α-In2Se3-type monolayer of AlInSe3 (Se-Al-Se-In-Se from the bottom), the polar form is the one with its fourfold metal below, uniform polarization reversal at fixed lattice, starting with the fourfold metal below and sixfold above, s is the path length over all atoms by r2SCAN+rVV10 (remark: not checked against measurements) => energy relative to the start at s = 4.73 Å 193.9 meV per 5-atom cell